Calculated properties

Q: What does ωB97M-V/C-PCM//B3LYP-D4 give for Si-O bond breaking by H2O, with assistance from H3PO4, in the water-solvated Si(OH)3-OSiH3 cluster model of SiO2 (3 further explicit waters, etchant at 1 mol/L, associative path) (remark: this method missed its lab check)?
A: The ΔG‡ at 25 °C (maximum rise in G from the reactants or any prior minimum) is 87.1 kJ/mol and the log10 of the per-bond transition state theory rate in s⁻¹ at 25 °C in 1 M etchant is -2.5.

Q: What does rev-vdW-DF2 give for MoO(HCl)(NH2) adsorbed on the Mo/N-terminated (001) surface of β-Mo2N (remark: some starts fell apart, so it may be short-lived)?
A: The d(N–H) in the adsorbate is 1.03 Å and the d(Mo–O) in the adsorbate is 1.80 Å.

Task: estimate the scalar-relativistic CCSD(T) result for a free pair of neutral beryllium and mercury atoms (lowest electronic state found, head-on collision, by centre-of-mass energy) (remark: not checked against measurements).
Answer: distance of closest approach r0 at E = 1000 eV 0.4007 Å and distance of closest approach r0 at E = 3000 eV 0.2561 Å

Q: What does LAK on r2SCAN geometries give for a Zn atom (bonded to 4 O at 1.85 to 2.13 Å) in amorphous In-Ga-Zn oxide (In:Ga:Zn = 2:2:1) (defect-free, quenched sample 1) (remark: such values missed their lab check; a learned potential made the glass)?
A: The ⁶⁷Zn NMR quadrupolar coupling parameter C_Q is 35.0 MHz.

Task: estimate the r2SCAN + a Boltzmann size-effect model result for Pd5ZnP (P4/mmm) ((100) top surface, current in that plane and perpendicular to [010], single crystal with fully diffuse surfaces) (remark: not checked against measurements; its bulk resistivity comes from a calculation that missed its lab check).
Answer: line resistivity at 295 K (5 nm CD, aspect ratio 1) 26.6 micro-ohm cm, line resistivity at 295 K (10 nm CD, aspect ratio 1) 19.0 micro-ohm cm and line resistivity at 295 K (20 nm CD, aspect ratio 1) 14.9 micro-ohm cm

Q: What does RPBE//rev-vdW-DF2 give for CH3CHC adsorbed on the Si-terminated (10-11) surface of hexagonal MoSi2 (remark: the same calculation in rev-vdW-DF2 missed its lab check)?
A: The formation energy relative to CH4(g) and H2(g) is 3.43 eV.

Task: estimate the DFT-PBEsol result for a single Ru adatom on the W(110) surface alloy with 25 at.% Pt in the outermost layer (remark: the same calculation in r2SCAN+rVV10 missed its lab check on metal adatoms; the added element's arrangement is assumed).
Answer: adsorption energy referenced to the isolated gas-phase atom (negative if bound) -7.459 eV

Task: estimate the PBEsol ΔSCF on r2SCAN+rVV10 geometries result for a C atom (bonded to 3 H and S) of intact adsorbed MeSH on bare C54-TiSi2(001) (coverage 0.64 per nm²) (remark: its lab check passed, but had no case like this; the thin slab distorts; the surface is metastable, as it has a lower form).
Answer: C 1s XPS peak position on a Fermi-referenced binding-energy scale calibrated with one measured line 285.58 eV

Q: What does r2SCAN+rVV10 on r2SCAN geometries give for an added K atom in organosilicate glass (SiCOH), methyl-to-silicon ratio 2:3 (Fermi level at mid-gap) (remark: not checked against measurements; the glass is a bond-switching model)?
A: The thermodynamically stable charge state is 1 e.

Q: What does HSE06 on r2SCAN geometries give for an In atom (bonded to 5 O; 3.20 Å from the defect) at an O vacancy holding two H (charge 0; as two H on metals; the missing O was bonded to 1 Ga and 3 Zn; nearest metals Zn at 1.7 Å, Zn at 1.9 Å, Zn at 2.5 Å, Ga at 3.1 Å and In at 3.4 Å) in amorphous InGaZnO4 (remark: such values missed their lab check, which had only other elements; a learned potential made the glass)?
A: The ¹¹⁵In NMR quadrupolar coupling parameter C_Q is -95 MHz.

Task: estimate the ωB97X-D3(BJ) result for gaseous Rh(iPr-amd)⁻ (quartet, anion of: (N,N'-diisopropylacetamidinato)rhodium) (remark: a ground state's spin is unsure).
Answer: shortest center-to-ligand Rh-N distance 2.261 Å, longest Rh–N distance from the central atom to a ligand 2.274 Å and N–Rh–N angle 59 degrees

Q: What does PBEsol on HSE06 geometries give for Vac_Al in θ-Al2O3 (C2/m) (charge -1, spin 1, on the Al site with 4 O at a mean 1.77 Å, about C2h symmetry, nucleus: Al with 4 O at 1.74 to 1.81 Å, 3.36 Å from the atom with the most spin, mean of 4 alike) (remark: the isotropic part lacks core polarization)?
A: The isotropic ²⁷Al HFCC is -1.18 MHz and the b(²⁷Al) = (A∥ − A_iso)/2 is 0.16 MHz.

Task: estimate the DFT-PBEsol result for wurtzite-type Al0.75Sc0.25N with boron substituted on 8.33% of the cation sites ((0001) film at -3% biaxial strain, one quasi-random Al32Sc12B4N48 cell, uniform polarization reversal through the layered hexagonal structure) (remark: the same calculation in r2SCAN+rVV10 missed its lab check; real films switch at far lower fields).
Answer: intrinsic coercive field from the maximum slope of the switching path, forward 30.2 MV/cm and intrinsic coercive field from the maximum slope of the switching path, backward 31.1 MV/cm

Q: What does ωB97M-V//ωB97X-D3(BJ) give for the gas-phase dissociation Bi(NMe2)2 → Bi(NMe2) + NMe2 (remark: not checked against measurements; a ground state's spin is unsure)?
A: The ΔE_diss(0 K) is 1.44 eV.

Q: What does r2SCAN + Boltzmann transport with a constant mean free path give for Nb5GaSn2 (I4/mcm) (r2SCAN structure) (remark: this method missed its lab check; the bands' parts of the mean Hall coefficient nearly cancel, so unequal scattering could change even its sign)?
A: The low-field ordinary Hall constant at 295 K for a field applied along the a direction (positive if hole-like) is 0.388 ×10⁻¹⁰ m³/C, the low-field ordinary RH (295 K, H ∥ c) is -5.53 ×10⁻¹⁰ m³/C and the orientation-averaged normal Hall coefficient at 295 K (low field, negative for n-type conduction) is -1.58 ×10⁻¹⁰ m³/C.

Task: estimate the r2SCAN with semicore states result for an O atom (bonded to 3 In and 1 Zn at 1.97 to 2.27 Å) in amorphous In-Zn oxide (In:Zn = 2:1) (defect-free, quenched sample 2) (remark: such values missed their lab check; a learned potential made the glass; the sign means little, as η is near 1).
Answer: nuclear quadrupole coupling constant C_Q of ¹⁷O -2.22 MHz

Q: What does DFT-r2SCAN give for a Ga atom (with a share of the trapped electrons; neighbours O at 1.85, 1.92 and 1.97 Å; nearest metal Ga at 2.41 Å; 2.47 Å from the defect) at interstitial H (charge -1; as a hydroxyl; nearest metals Ga at 2.4 Å, Ga at 2.5 Å, Ga at 2.5 Å, Ga at 2.6 Å and Ga at 2.9 Å) in amorphous Ga2O3 (remark: such values missed their lab check; a learned potential made the glass; metals trap two of the electrons, and in HSE06 such forms are almost never as stable as charge +1)?
A: The ⁷¹Ga quadrupole coupling C_Q (eQV_zz/h) is -30.0 MHz and the η (EFG) is 0.70.

Task: estimate the rev-vdW-DF2 result for C2H5* → CH3* + CH2* on Si/Ti-terminated Ti5Si3(0001) (remark: the program warned about an electronic state).
Answer: transition-state C–C bond length for the bond being broken 2.25 Å, imaginary frequency of the transition state (magnitude, rigid slab) 372 cm^-1, net charge on the adsorbate at the saddle point (Bader partitioning) -1.01 e and zero-point energy correction to the forward activation energy -0.15 eV

Task: estimate the LAK ΔSCF on r2SCAN geometries result for a Ga atom (neighbours O at 1.83, 1.86 and 1.93 Å; H at 1.58 Å; nearest metal Zn at 2.98 Å; 1.58 Å from the defect) at interstitial H (charge -1; as H on metal; nearest metals Ga at 1.6 Å, In at 2.2 Å, Zn at 3.2 Å, Zn at 3.3 Å and Zn at 3.3 Å) in amorphous InGaZnO_x (In/Ga/Zn molar ratio 3/1/2) (remark: not checked against measurements; a learned potential made the glass; usually not the lowest form at this charge; without the cell's charged background, about 0.2 eV higher per unit of positive charge).
Answer: Ga 2p core-level binding energy shift relative to the Ga average in the defect-free film -0.32 eV

Q: What does ωB97M-V//r2SCAN+rVV10 give for the reaction N-H* + SiH(NMe2)3 → N-SiH(NMe2)2* + HNMe2 (first ligand exchange) on NH2/H-terminated AlN(10-10), with one NH2 per surface Al and one H per surface N (0.93 nm² cell) (remark: r2SCAN+rVV10 missed its lab check on barriers; other bonds change too)?
A: The energy barrier measured from the adsorbed state is 1.52 eV, the transition-state energy relative to the separated reactants is 0.74 eV, the barrier for the back reaction of the adsorbed products is 1.57 eV and the overall kinetic barrier for reaction and desorption (largest cumulative climb between any state and a later one) is 1.52 eV.

Q: What does PBEsol + Landauer transport give for an interstitial B solute at the symmetric Σ5 (210) grain boundary with tilt axis [001] in CsCl-structure RuAl (0.84 solute atoms per nm²) (remark: the same calculation in r2SCAN missed its lab check on pure metals' clean boundaries; may not be converged)?
A: The solute-induced increase in specific grain boundary resistance is 0.11 fΩ m², the Sharvin-corrected specific resistance is 1.81 fΩ m², the average reflection probability R is 70.8 % and the specific Landauer conductance (per unit area) is 0.3904 ×10¹⁵ S/m².

Task: estimate the HSE06 on r2SCAN+rVV10 geometries result for layered hexagonal (held flat) GaN with Ca on 25% of the cation sites and Ta on 12.5% of the cation sites (stress-free, one quasi-random Ga30Ca12Ta6N48 cell) (remark: not checked against measurements).
Answer: valence-band maximum relative to that of the wurtzite phase, aligned at the anions -0.14 eV and LUMO level relative to the wurtzite phase's LUMO, aligned at the anions -0.10 eV

Q: What does transition-state theory on optB88-vdW//r2SCAN+rVV10 give for the reaction SiMe2(nOct)(NMe2) → SiMe2(nOct)* + NMe2* (SiMe2(nOct)(NMe2) = (dimethylamino)dimethyl(octyl)silane) on clean Mo(110) (1.54 nm² cell, gas at 10 Pa) (remark: r2SCAN+rVV10 missed its lab check on sticking probabilities; crowded by its periodic images; with estimated vibrations)?
A: The log10 of the rate constant from the adsorbed state in s⁻¹ at 250 °C is 4.3.

Task: estimate the rev-vdW-DF2 result for Br in place of one Ru atom 4.6 Å below the Ru(10-10) surface.
Answer: Br height above the topmost atoms of the clean surface -4.54 Å, off-site relaxation distance of bromine 0.17 Å, nearest Br–Ru separation 2.59 Å, Bader charge on Br -0.21 e and largest shift in a host atom's position 0.12 Å

Task: estimate the DFT-r2SCAN result for Pca2_1 ZrO2:(Y,Ga) with 6.25% Y and 6.25% Ga on the cation sublattice and 3.12% charge-compensating V_O on the O sublattice (stress-free, one quasi-random Zr28Y2Ga2O62 cell) (remark: not checked against measurements; the polar phase is strongly distorted).
Answer: mean optical dielectric constant 4.87

Task: estimate the B2GP-PLYP-D3(BJ)//ωB97X-D3(BJ) result for the gas-phase dissociative ionization e⁻ + ZrCp(NMe2)3 → ZrCp(NMe2)2 + NMe2⁺ + 2 e⁻ (remark: not checked against measurements; a ground state's spin is unsure; the ion is taken intact, though it has a lower isomer).
Answer: thermodynamic energy threshold E_thr at 0 K 12.48 eV

Task: estimate the CCSD(T)//ωB97X-D3(BJ) result for the gas-phase dissociative electron attachment e⁻ + BH2(NMe3) → BH2⁻ + NMe3 (remark: not checked against measurements; a ground state's spin is unsure).
Answer: thermodynamic energy threshold E_thr at 0 K 1.46 eV

Q: What does transition-state theory on HSE06-D3(BJ)//r2SCAN+rVV10 give for the reaction C11H19O2* + H* → Hthd at a full inhibitor layer of 2,2,6,6-tetramethyl-3,5-heptanedione (enol) (bound by Hthd + NH2* → C11H19O2* + NH3; 1.7 per nm²) on NH2/NH-terminated amorphous Si3N4 (4.3 NH2/nm², 4.3 NH/nm²) (1.16 nm² cell) (remark: r2SCAN+rVV10 missed its lab check on layers' densities and losses; its edge-sharing tetrahedra may be unusually reactive; no saddle was found; one patch of a glass that a learned potential made; the slab has a lower form)?
A: The log10 of the net rate per site in s⁻¹ at 150 °C, ignoring competing reactions is -27.4, the log10 of the net rate per site in s⁻¹ at 250 °C, ignoring competing reactions is -18.5, the log10 of the net rate per site in s⁻¹ at 350 °C, ignoring competing reactions is -12.6 and the log10 of the net rate per site in s⁻¹ at 450 °C, ignoring competing reactions is -8.3.

Task: estimate the HSE06 ΔSCF on r2SCAN geometries result for a Ga atom (neighbours O at 1.77, 1.83, 1.87 and 1.91 Å; nearest metal In at 2.65 Å; 2.71 Å from the defect) at an O vacancy (charge +2; the missing O was bonded to 2 In and 2 Ga; nearest metals Ga at 2.2 Å, In at 2.6 Å, In at 2.7 Å, Ga at 2.7 Å and Ga at 3.4 Å) in amorphous InGaO_x (In/Ga = 2/1) (remark: not checked against measurements; a learned potential made the glass; without the cell's charged background, about 0.2 eV higher per unit of positive charge).
Answer: Ga 2p core-level binding energy shift relative to the Ga average in the defect-free film 0.29 eV

Task: estimate the DD-PBE0 result for amorphous indium gallium oxide (In:Ga = 1:5 in atomic ratio) with interstitial hydrogen (180-atom sample no. 2, Fermi level at the conduction band minimum, against ½H2) (remark: a learned potential made the glass; not checked against measurements; includes a lasting rearrangement of the glass).
Answer: formation energy at the energetically preferred site for a hydroxyl beside a pair of trapped electrons, net charge -1 -0.71 eV

Q: What does ωB97X-D3(BJ) give for gaseous Sn(OH)(acac)⁻ (doublet, anion of: (acetylacetonato)(hydroxo)tin)?
A: The shortest center-to-ligand Sn-O distance is 2.033 Å, the longest Sn–O distance from the central atom to a ligand is 2.087 Å, the smallest O–Sn–O bond angle is 87 degrees and the largest ∠O–Sn–O is 94 degrees.

Task: estimate the PBE0-D3(BJ) result for the gas-phase reaction CoCp(CO)(py) → CoCp(CO) + pyridine (py: pyridine) (remark: a ground state's spin is unsure).
Answer: reactant Co-N distance to the leaving group 2.159 Å, summed Wiberg-Mayer bond order to the departing ligand 0.23, relaxed force constant of the bond that breaks 59 N/m, total Bader charge of the departing ligand in the reactant complex 0.06 e and electronic dissociation energy to unrelaxed fragments 77 kJ/mol